Crystal; System; Theory; Remark; Energy to incorporate Al from α-Al₂O₃ and H2O while expelling monoclinic ZrO2 [eV per Al]; Change in the vacuum level difference across the slab relative to the undoped slab (surface closer to the dopants minus surface farther away) [eV]
unsupported (111) nanosheet comprising 6 cationic layers of m-ZrO2 (P21/c); clean surfaces, 1 substitutional Al_Zr and 1 H interstitial in a 49 Å² lateral cell, dopants in the outermost cation layer; r²SCAN+rVV10; "not checked against measurements; includes a lasting rearrangement of the host"; 0.038; -0.40